Computed values

TASK predicts that a two-Si-backed N dangling-bond trap near Si₃N₄ on polar-face Al₀.₂₅Ga₀.₇₅N (2.8 Å into the amorphous Si3N4 from interface 1, the metal face, (0001), of Al0.25Ga0.75N against Si3N4) (remark: one site in one model; shallow levels aren't counted) has an energetically favoured charge state with EF at the top of the Al₀.₂₅Ga₀.₇₅N valence band of 1 e and a lowest-energy charge state with the Fermi level at the Al₀.₂₅Ga₀.₇₅N CBM of -1 e.